interstitial H near the interface of amorphous SiO2 on monolayer MoS2, 7.7 Å into the amorphous SiO2 from interface 2, bonded to 1 O at charge +1, bonded to 1 Si at charge -1
functional: TASK
remark: one site in one model; a metastable level in HSE06; the same calculation in HSE06 missed its lab check
trap energy above the valence band of 1L MoS$_2$, 0/-1 transition: 1.21 eV